First-principles data

Crystal & Symmetry & System & Theory & Remark & Surface energy σ [J/m^2] \\
\hline
Cu$_4$P$_{10}$Sn & R3m, rhombohedral & (11$\bar{2}$0)-oriented surface & r2SCAN+rVV10 & - & 1.05 \\
Sr3Co2O6 & R-3c & (10-14) surface & r2SCAN meta-GGA & - & 1.11 \\
Ag16ScAl15Se8S24 & P1 & (112) surface & r2SCAN meta-GGA & - & 0.52 \\
Ir$_2$MoTi$_3$ & Cmmm, orthorhombic & (1 3 1)-oriented surface & r2SCAN meta-GGA & - & 2.56 \\
KNd2CuS4 & Cmcm & (131) surface & r2SCAN+rVV10 & - & 0.72 \\
B2 ScRu & Pm-3m & (310) surface & r2SCAN meta-GGA & - & 2.20 \\
CuO$_3$Sr$_2$ & Immm, orthorhombic & (1 1 0)-oriented surface & r2SCAN+U+rVV10 & - & 1.12 \\
Mg4Ti5TaO16 & P1 & (210) surface & r2SCAN meta-GGA & - & 1.41 \\
Zr3ZnN & Cmcm & (011) surface & r2SCAN meta-GGA & - & 1.86 \\
CaMoO$_3$ & Pnma, orthorhombic & (1 0 1)-oriented surface & r2SCAN+U+rVV10 & - & 1.58 \\
C$_2$TaU & R$\bar{3}$m, rhombohedral & (10$\bar{1}$4)-oriented surface & r2SCAN meta-GGA & - & 1.73 \\
Ba$_3$Ca$_2$N$_6$Si$_2$ & C2/c, monoclinic & (1 1 $\bar{1}$)-oriented surface & r2SCAN meta-GGA & - & 0.76 \\
Ni$_2$PtSi$_4$ & R$\bar{3}$m, rhombohedral & (10$\bar{1}$4)-oriented surface, no spin & r2SCAN meta-GGA & - & 1.58 \\
Ti3C2As & P63/mmc & (10-10) surface & r2SCAN meta-GGA & - & 1.78 \\
InPd$_2$Se$_3$ & P$\bar{3}$m1, trigonal & (0001)-oriented surface & r2SCAN+rVV10 & - & 0.45 \\
NiPb$_3$Tb$_5$ & P6$_3$/mcm, hexagonal & (11$\bar{2}$1)-oriented surface, no spin & r2SCAN meta-GGA & - & 1.12 \\
Ca$_3$Ga$_4$Ni$_4$ & I$\bar{4}$3m, cubic & (3 2 1)-oriented surface, no spin & r2SCAN meta-GGA & - & 1.29 \\
CoN$_{32}$Si$_{15}$ & R$\bar{3}$, rhombohedral & (02$\bar{2}$1)-oriented surface & r2SCAN meta-GGA & - & 2.36 \\
Chevrel-phase Mo$_6$Se$_8$Y & - & (21$\bar{3}$1)-oriented surface & r2SCAN meta-GGA & perhaps lowered by a distortion & 0.51 \\
TiSe5 & Cmcm & (041) surface & r2SCAN+D4 & - & 0.22 \\
KO$_6$TaW & Ima2, orthorhombic & (0 1 1)-oriented surface & r2SCAN meta-GGA & may be polar & 0.91 \\
AsSbSe$_3$ & P2$_1$/c, monoclinic & (0 1 0)-oriented surface & r2SCAN+rVV10 & - & 0.19 \\
Sr3Ta2O8 & C2/c & (11-1) surface & r2SCAN meta-GGA & - & 0.62 \\
scheelite-type MoO$_4$Pb & - & (1 2 3)-oriented surface & r2SCAN meta-GGA & - & 0.33 \\
L10 GaTi & - & (2 1 1)-oriented surface & r2SCAN meta-GGA & - & 1.79 \\
DyPtAs & P63/mmc & (0001) surface & r2SCAN meta-GGA & - & 1.42 \\
CoSb2-type IrN$_2$ & - & (1 0 0)-oriented surface & r2SCAN meta-GGA & - & 1.77 \\
Ag$_7$CuGa$_8$S$_8$Se$_8$ & P1, triclinic & (0 1 0)-oriented surface & r2SCAN meta-GGA & - & 0.40 \\
GaGeHf & Cmcm, orthorhombic & (0 2 1)-oriented surface & r2SCAN+rVV10 & - & 1.63 \\
chalcopyrite As$_2$CdSi & I$\bar{4}$2d, tetragonal & (1 0 3)-oriented surface & r2SCAN meta-GGA & - & 0.76 \\
L12 TiIr3 & Pm-3m & (111) surface & r2SCAN meta-GGA & - & 2.72 \\
Hf$_6$TiZr & P$\bar{6}$m2, hexagonal & (11$\bar{2}$2)-oriented surface & r2SCAN meta-GGA & - & 2.13 \\